Calculations on Mg-site Ni (Ni_{Mg}) in MgO (net spin 2 μB at charge 0 and 1 μB at charge -1) with r²SCAN yield a mass-weighted displacement ΔQ between the charge states (0/-1) of 1.36 amu^½ Å and a largest displacement of an atom between the charge states (0/-1) of 0.14 Å.

Calculations on the reaction Mo(CH2CHCH2)Cp(CO)2* → MoCp(CO)2* + CH2CHCH2* on Mo(110) precovered with 4.6 O per nm² (1.75 nm² cell) with rev-vdW-DF2 (remark: this method missed its lab check on clean surfaces' barriers; any barrier to entering the layer is left out) yield an energy of the transition state relative to the gas-phase reactant of -4.32 eV.

With r²SCAN, we obtain for polar orthorhombic (Pca21) Hf0.5Zr0.5O2 with Ca on 3.12% of the cation sites and Ta on 6.25% of the cation sites (stress-free, one quasi-random Zr15Hf14Ta2CaO64 cell, lowest unconstrained path found for polarization reversal in 32 formula units) (remark: not checked against measurements) a switching barrier of 55.4 meV per formula unit.

Calculations on the gas-phase dissociation WOCl4(thf)⁺ → WOCl4⁺ + THF (thf: tetrahydrofuran) with ωB97M-V//ωB97X-D3(BJ) (remark: not checked against measurements) yield a dissociation energy at 0 K of 1.75 eV.